## CdSe₃Zn₂ [Cc, no. 9], Sb-on-Se substitution (Sb_Se)
the study of a defect (r2SCAN+rVV10, against HSE06's band edges, with one trapped carrier's self-interaction removed) results
defect formation energy E_f (E_F at midgap, most favorable chemical potentials): 1.27 eV

## geikielite (MgO₃Ti) [R3̄, no. 148]
r²SCAN results
electron polaron level below the CBM: 1.69 eV
energy gain on self-trapping of an excess electron: 0.71 eV
electron self-trapping energy at a metal or metalloid site: 0.71 eV

## Li3MgAl2 [I41/amd]
r2SCAN+rVV10 results
mean specific surface energy of the Wulff polyhedron: 0.95 J/m²
Wulff shape flatness: 1.01
elongation ratio of the Wulff shape: 1
sphericity Ψ of the equilibrium particle shape: 0.97
formation energy E_f of 5 nm NPs: -0.021 eV per atom

## AgAs₂PrZn [P3m1, no. 156]
r²SCAN results
remark: 4f levels left out
calculated energy gap: 0.33 eV

## NiRhSn₄ [I422, no. 97], (100) slab, non-spin-polarized
r²SCAN results
workfunction: 4.34 eV

## Fe2Ni2Ga [R-3m]
r²SCAN results
modulus of rigidity: 56 GPa
modulus of elasticity: 153 GPa

## Ga₂O₆Sr₃ [P2₁, no. 4]
r2SCAN+rVV10 results
DOS effective mass of electrons m_de: 0.40 mₑ
DOS effective mass m_d* for holes: 11.80 mₑ
minimum energy separation to the next conduction band for states near the CBM: 1.44 eV
electron effective mass in the lightest direction: 0.39 mₑ
electron effective mass in the heaviest direction: 0.43 mₑ
splitting between the spin-up and spin-down conduction band minima: 0.00 eV

## ZnGa(HPO4)(PO4)·2H2O [P21], (001) surface
r2SCAN+rVV10 results
E_vac − E_VBM: 8.17 eV

## BaGe₂O₅ [Cmce, no. 64], (010) slab
r2SCAN+rVV10 results
depth of the valence band maximum below the vacuum level in semilocal DFT: 5.57 eV
semi-local DFT electron affinity (EA): 2.76 eV

## Ba₃O₈Ti₃ [Cmcm, no. 63]
r2SCAN+rVV10 results
crystallographic density D_x: 5.71 g/cm^3
energy relative to competing phases: 18 meV/atom
crystal binding energy relative to isolated atoms: 6.48 eV per atom
DOS at E_F: 0.24 per eV per atom

## Cl₃CuMn [R3̄, no. 148]
PBEsol results
largest atomic magnetic moment: 4.27 μB
net magnetization: 0.00 T
E(lowest non-FM order) − E(FM): -17 meV per magnetic atom

## CuTa₂ [I4/mmm, no. 139], (102) slab
r²SCAN results
surface energy: 2.50 J/m²

## Mo3Al4Ge2 [C2]
r²SCAN results
volume per atom: 15.0 Å3/atom

## trirutile-type F₆Li₂Ti
r²SCAN results
electron polaron level below the CBM: 2.96 eV
energy gain on self-trapping of an excess electron: 1.46 eV
electron self-trapping energy at a metal or metalloid site: 1.46 eV

## AlCuEr₂ [Fm3̄m, no. 225], (110) slab
r²SCAN results
remark: on (110), with the saddle 0.39 eV below the gas
r2SCAN NH₃(g) dissociative chemisorption barrier: 0.00 eV

## HgMgSe₄Zn₂ [I4̄2m, no. 121], (001) slab
r2SCAN+rVV10 results
surface energy: 0.63 J/m²

## Ba₂CuPd [R3m, no. 160], (0001) slab
RPA, on RPBE's structures results
hydrogen adsorption energy in the random phase approximation: -0.51 eV

## AsLaPt₃ [P4/nmm, no. 129], (100) slab
r2SCAN+rVV10 results
surface energy: 1.39 J/m²

## CaYO2(O2) [Cm]
r2SCAN+rVV10 results
volume per atom: 13.7 Å3/atom

## Fe3B2 [P4/mbm], double counting: fixed, kelvin: 600
r2SCAN+DMFT at 600 K with a fixed double counting results
magnetic-ion contribution to the states at the poorer edge of the DMFT gap (0 if there is no gap or a wide band sets it): 0.00 %

## Li4CrO5 [C2/c]
r²SCAN results
magnetic moment per atom: 0.00 μB per atom

## CaCu3Ga2 [P6/mmm]
r2SCAN+rVV10 results
magnetic moment per atom: 0.00 μB per atom

## S₄Sn₂Ti [Pbam, no. 55]
r2SCAN+rVV10 results
volume per atom: 24.7 Å3/atom

## BaO₆W₂ [C2/m, no. 12]
r²SCAN results
energy of the self-trapped hole level above the valence band maximum: 1.51 eV
self-trapping energy E_ST of a hole: 0.698 eV

## C15 CaIr2 [Fd-3m], (331) surface
r²SCAN results
workfunction: 3.43 eV

## HfN₆Zr₄ [C2/m, no. 12]
r²SCAN results
crystallographic density D_x: 7.41 g/cm^3
energy relative to competing phases: 26 meV/atom
crystal binding energy relative to isolated atoms: 7.11 eV per atom
DOS at E_F: 0.23 per eV per atom

## BaCa₇Nb₈O₃₂ [P1, no. 1]
r²SCAN results
crystallographic density D_x: 4.00 g/cm^3
energy relative to competing phases: 81 meV/atom
crystal binding energy relative to isolated atoms: 6.17 eV per atom

## dmitryivanovite (Al₂CaO₄)
r2SCAN+rVV10 results
magnetic moment per atom: 0.00 μB per atom

## Ca₇Cu₁₆S₁₆Zn [C2, no. 5]
r2SCANh results
formation enthalpy: -1.06 eV per atom

## LiTa3O8 [C2/c]
r²SCAN results
energy gain on self-trapping of an excess electron: 0.16 eV
electron polaron level below the CBM: 0.79 eV

## MgSb2O6 [P42/mnm]
an optimally tuned hybrid (PBE-based) results
SR exact-exchange weight from optimal tuning: 27.1 %
Wannier spread Ω of the orbital used for tuning: 0.82 Å²

## BeCu₂GeS₄ [I4̄, no. 82]
r²SCAN results
volume per atom: 17.1 Å3/atom